Computed values

a-HfO<sub>2</sub> with a surface OH coverage of 6.7 per nm², HfCl4 adsorbed on a full inhibitor layer of HCOOH (bound by HCOOH + OH* → CHO2* + H2O; 6.7 per nm²), in-plane cell area 1.19 nm² by ωB97M-V//r2SCAN+rVV10 (remark: not checked against measurements; one patch of a glass that a learned potential made) → molecular adsorption energy, E(surface + molecule) − E(surface) − E(molecule) -1.35 eV